First-principles data

a-Si3N4 slab terminated by NH2 (4.3 nm⁻²) and NH (4.3 nm⁻²), reaction N-H* + Ru(EtCp)(dmpd) → N-Ru(dmpd)* + EtCpH (Ru(EtCp)(dmpd) = (2,4-dimethylpentadienyl)(ethylcyclopentadienyl)ruthenium), supercell area 1.16 nm², p_gas = 10 Pa by transition-state theory on optB88-vdW//r2SCAN+rVV10 (remark: r2SCAN+rVV10 missed its lab check on sticking probabilities; crowded by its periodic images; its edge-sharing tetrahedra may be unusually reactive; one patch of a glass that a learned potential made; the slab has a lower form; with estimated vibrations) -> lg(r_net / s⁻¹) per site, competing pathways excluded, T = 150 °C -14.2, lg(r_net / s⁻¹) per site, competing pathways excluded, T = 250 °C -11.4, lg(r_net / s⁻¹) per site, competing pathways excluded, T = 350 °C -9.7, lg(r_net / s⁻¹) per site, competing pathways excluded, T = 450 °C -8.4
polar orthorhombic (Pca21) Hf0.5Zr0.5O2 with Sn on 6.25% of the cation sites, cell and ions relaxed to zero stress, single Hf15Zr15Sn2O64 SQS cell, single-domain state, 1 along the long axis, 3 along P measured from the fluorite phase by GGA-PBEsol (remark: not checked against measurements) -> 33 component of the piezoelectric strain tensor d -2.7 pm/V, 31 component of the piezoelectric strain tensor d -4.3 pm/V, 32 component of the piezoelectric strain tensor d -2.1 pm/V, 15 component of the piezoelectric strain tensor d -3.9 pm/V, 24 component of the piezoelectric strain tensor d 7.4 pm/V, d33,f of a substrate-clamped film along the c axis -4.56 pm/V
adsorbate-free Mo (110) facet, C atom (bonded to 2 H, C and Si) of intact adsorbed Si(nPr)Cl3, adsorbed at an areal density of 0.89/nm² by r2SCAN+rVV10 (remark: at best metastable, as a reacted form is lower) -> d_C-H 1.10 Å, bond distance R(C–C) 1.53 Å, d_C-Si 1.84 Å, height relative to the topmost heavy atom of the surface before adsorption 3.6 Å
near-interfacial V_O defect with one N atom added, a-SiO2 on a-InGaZnO4, 0.7 Å from interface 2 on the amorphous InGaZnO4 side by HSE (remark: one site in one model) -> net magnetic moment (spin only) in charge state +2 1 μB, nearest-neighbor distance of the N atom, to O, charge state +2 1.324 Å, net atomic charge on the N atom from IAO population analysis, charge state +2 -0.32 e, Hirshfeld spin on the main spin-bearing atom, N, q = +2 0.61 μB